DFT results

According to rev-vdW-DF2, CF₂ on θ-TaN(0001), clean Ta-terminated slab (molecularly adsorbed at 1.12 per nm²) (remark: the same calculation in r2SCAN+rVV10 missed its lab check; the surface is metastable, as it has a lower form; at best metastable, as a reacted form is lower in r2SCAN+rVV10) has an E_ads (negative for stable adsorption) of -3.05 eV. According to PBE0-D3(BJ)//ωB97X-D3(BJ), the gas-phase ion-pair formation e⁻ + Cu(vtms) → Cu⁻ + SiMe3(vinyl)⁺ + e⁻ (vtms: vinyltrimethylsilane) (remark: not checked against measurements) has an Eth (thermochemical, 0 K) of 8.21 eV.